amorphous Al2O3 on amorphous SiO2, Al atom (bonded to 3 O at 1.74 to 1.82 Å and 2 Al at 2.54 to 2.84 Å; 1.5 Å from the defect's centre; 4.3 Å into the amorphous Al2O3 from the interface) at an O vacancy (charge 0; 3.7 Å into the amorphous Al2O3 from the interface) in a stack
functional: r2SCAN ΔSCF on HSE06 geometries
remark: atoms' shifts narrowly missed their lab check; one small model of the interface; the frozen core made Al's shifts 12% off in test molecules
Al 2p chemical shift from the average binding energy in the bulk-like region of the amorphous Al2O3 in the absence of the defect: -1.50 eV

gaseous GaMe2(OAc), name: (acetato)dimethylgallium
functional: G0W0@ωB97X-D3(BJ)//ωB97X-D3(BJ)
remark: not checked against measurements
ionisation energy of occupied level 14, counted from the highest, degenerate levels grouped: 25.7 eV
ionisation energy of occupied level 15, counted from the highest, degenerate levels grouped: 30.4 eV
ionisation energy of occupied level 16, counted from the highest, degenerate levels grouped: 33.6 eV

c-BN, vanadium replacing boron
functional: DFT (r2SCAN)
shortest V–N bond length, q = +1: 1.78 Å
V dopant offset from the lattice site at q = +1: 0.03 Å
shortest V–N bond length, q = -1: 1.85 Å
V dopant offset from the lattice site at q = -1: 0.07 Å

reaction CH3OH* + O* → CH3O* + OH* on Ru(10-15) precovered with 8.9 O per nm², 1.35 nm² of surface per periodic cell
functional: r2SCAN+rVV10//rev-vdW-DF2
remark: the same calculation in rev-vdW-DF2 missed its lab check on clean surfaces' barriers; the layer rearranges into a higher form than its reference, and a lower one may exist; the search may have missed a lower arrangement of the layer
reverse activation energy relative to the separately adsorbed products: 0.39 eV
difference in gas-referenced transition-state energy between the covered and clean surfaces (covered − clean): 0.78 eV

an extra Ge atom in amorphous ZrO2, charge +4, Fermi level at mid-gap, mean over cells' lowest sites
functional: DD-PBE0 on r2SCAN geometries
remark: not checked against measurements; a learned potential made the glass
insertion energy relative to an isolated Ge atom: -4.72 eV

PtAl intermetallic (P2_13), suspended (110)-oriented film, 3.1 nm in thickness,, 54-atomic-layer slab, both surfaces Al-terminated and cut 0.65 Å above the next Al/Pt layer, T = 300 K, transport along [001], projected onto atomic spheres
functional: DFT (r2SCAN)
relative contribution of atomic layer 19 from the top (aluminum) to the ballistic conductance: 0.2 %
proportion of the total ballistic conductance G_bal on the Al and Pt atoms of plane 20 from the top: 2.0 %
relative contribution of atomic layer 21 from the top (platinum) to the ballistic conductance: 1.7 %
relative contribution of atomic layer 22 from the top (platinum) to the ballistic conductance: 1.7 %
proportion of the total ballistic conductance G_bal on the Al and Pt atoms of plane 23 from the top: 1.9 %
relative contribution of atomic layer 24 from the top (aluminum) to the ballistic conductance: 0.2 %

O on N's site with added H near the interface of Si3N4 on the polar faces of Al0.25Ga0.75N, in Al0.25Ga0.75N, 4.1 Å from the metal-polar Al0.25Ga0.75N(0001)/Si3N4 interface (no. 1)
functional: DFT (r2SCAN)
remark: one site in one model; not checked against measurements
dissociation energy for release of a free H atom, defect charge q = +1 in both initial and final states: -0.09 eV

additional N atom in a-W4N, one supercell, top saddle on the easiest periodic (endless) path, surrounded by W at 1.91, 1.96, 2.03, 2.17 Å, no zero-point energy
functional: PBEsol on rescaled r2SCAN geometries
remark: not checked against measurements; the glass itself settled at a saddle, which makes this unsure; exchange with the host's own atoms wasn't searched, and may be easier; for H in metallic glasses such barriers are mostly above the measured ones; a learned potential made the glass
energy barrier to permeation per permeating atom measured from gas-phase N2: 0.95 eV

galena (PbS) (Fm-3m), Sn_S defect
functional: r2SCAN+rVV10
remark: this charge state isn't settled
Q_Bader(Sn), q = 0: -0.30 e

amorphous Si3N4 surface terminated with 4.3 NH2 and 4.3 NH groups per nm², band of the Si-N stretch of NH bonded to Hf and two Si (one mode per cell) at the reacting site after the step N-H* + Hf(NMe2)4 → N-Hf(NMe2)3* + HNMe2, cell covering 1.2 square nanometres
functional: rev-vdW-DF2
remark: not checked against measurements; one small patch, and a learned potential made the glass; the product may have lower forms
per-cell infrared absorption intensity for light polarized normal to the surface: 6.4 km/mol

one adsorbed Ir atom on a (111)-oriented Pt substrate compressed by 3% along both in-plane directions
functional: RPBE
remark: the same calculation in r2SCAN+rVV10 missed its lab check on metal adatoms
adsorption energy relative to the free atom (negative = bound): -3.957 eV

diamond cubic Si, Cr_i-Zn_Si associate, charge 0, spin 2, about Cs symmetry, nucleus: Cr with 1 Zn at 2.45 Å and 9 Si at 2.54 to 2.84 Å, part of the defect and with the most spin
functional: hybrid DFT (HSE06)
Voronoi atomic spin population ρ: 3.725 electrons
PAW-sphere s spin population of the atom: 0.038 electrons
PAW-sphere p spin population of the atom: 0.039 electrons
d contribution to the site's PAW-sphere spin magnetisation: 3.481 electrons

gallium zinc oxide (amorphous, 5 Ga per 1 Zn), O atom (bonded to 3 Ga; 2.94 Å from the defect) at interstitial H (charge -1; as a hydroxyl; nearest metals Ga at 2.4 Å, Ga at 2.5 Å, Ga at 2.6 Å, Ga at 3.1 Å and Ga at 3.2 Å)
functional: LAK on r2SCAN geometries
remark: such values missed their lab check; a learned potential made the glass; metals trap two of the electrons; includes a lasting rearrangement of the glass
¹⁷O quadrupole coupling C_Q (eQV_zz/h): 4.48 MHz

ordered Hf0.5Zr0.5O2 (Cmmm), Cr_Zr defect
functional: DFT (r2SCAN)
Q_Bader(Cr), q = +2: 2.31 e
Q_Bader(Cr), q = +1: 2.21 e
Q_Bader(Cr), q = 0: 2.11 e
Q_Bader(Cr), q = -1: 1.91 e
Q_Bader(Cr), q = -2: 1.62 e

β-Ga2O3, Fe_i defect, 1 × 10^20 defects per cm^3, each with charge +3 and 5 unpaired electrons, no scattering by free carriers, mean over crystal directions
functional: HSE06 (partly with r2SCAN force constants) + T-matrix and Boltzmann transport
remark: the same calculation in r2SCAN missed its lab check on dopants that give free carriers; the defect's scattering is probably a little low; leaves out scattering by the defect's spin or reorientation; rough, as a distortion around the defect is nearly unstable
lattice contribution to thermal conductivity at 300 K including boundary scattering with Lb = 20 nm: 4.14 W/mK
lattice contribution to thermal conductivity at 300 K including boundary scattering with Lb = 100 nm: 5.86 W/mK
lattice contribution to thermal conductivity at 300 K including boundary scattering with Lb = 1000 nm: 8.47 W/mK

Ge–O bond cleavage of the Ge(GeH3)2(OH)–OGeH3 cluster (native GeOx model) by OH⁻ in water, with 3 extra explicit water molecules and 1 M etchant, via an associative route
functional: r2SCAN-D4/SMD//B3LYP-D4
remark: this method missed its lab check; the change with temperature is unreliable
log10 of the Eyring rate constant per bond (s⁻¹) at 80 °C and 1 M etchant: 6.2